BiPdY4 (P21/m) was studied in r²SCAN, where its magnetization M equals 0.08 μB/atom.